Crystal	Symmetry	Method	Static refractive index n(0)	ε_∞	n at 589 nm	Birefringence Δn at long wavelengths	589 nm birefringence	Direct absorption onset at α = 1 μm⁻¹ [eV]
tetragonal BaSrH4	P4/mmm	r2SCAN shifted to the HSE06 gap	1.81	3.29	1.89	0.007	0.006	3.06